{"formula": "tetragonal Al₂AuCuS₄", "sg": "No. 82", "case": "under 2 GPa pressure", "xc": "DFT-LDA", "hole mass (harmonic mean over directions) [m_e]": 0.730}
{"formula": "orthorhombic AlRuTi", "sg": "No. 51", "xc": "PET-OMAD-S (machine-learned potential)", "volume [Å³/atom]": 14.7}
{"formula": "orthorhombic Mo₂S₈TaZr", "sg": "No. 25", "case": "+2% equibiaxial strain in (010), other strain components zero", "xc": "vdW-DF-C09", "density of states within about 0.4 eV of the Fermi level [states/eV per atom]": 0.543}
{"formula": "tetragonal GaRu₂V", "sg": "No. 131", "xc": "WC", "remark": "doubtful: it includes the strain energy of another functional's geometry", "energy relative to the Fm-3m order [meV/atom]": 52.05}